HISS run on MnPd5As in P4/mmm, Ge substituting for As, 1 in 4 finished: N(E) within ~0.4 eV of EF = 0.228 states/eV per atom, spin polarization near the Fermi level = 13.07 %, total spin moment ms of the cell = 18.81 Bohr magnetons, largest local spin magnetic moment μ_spin = 4.610 Bohr magnetons
WC run on PtCd2Ag2 in Cm finished: N(E) within ~0.4 eV of EF = 0.316 states/eV per atom
SCAN+rVV10 run on Sn2AgTeSe3 in R-3m, neutral tin on the tellurium site (SnTe), 28-atom supercell finished: N(E) within ~0.4 eV of EF = 0.307 states/eV per atom
WC run on MgPd2Cu in P4/mmm, neutral B interstitial, 32-atom cell finished: N(E) within ~0.4 eV of EF = 0.263 states/eV per atom